Calculations on a (100)-oriented TeO2 surface [Fdd2] with DFT (r2SCAN) yield a specific surface energy of 0.49 J m⁻².
With HSE06, of the electrons alone, at long wavelengths, we obtain for InAl7N8 [Cm] a refractive index anisotropy (Δn) of 0.042 and a RI of 2.094.
Experiment gives Nb2Sr2O7 (Cmc21) a static permittivity of 48 (at 10 kHz). With DFT (r2SCAN), we obtain for Nb2Sr2O7 [Ima2] an ε(0) of 61.7.
Calculations on In2MgN2 [R-3m] with hybrid DFT (HSE06) yield an assured hole density-of-states effective mass (HSE06) of 3.82 mₑ.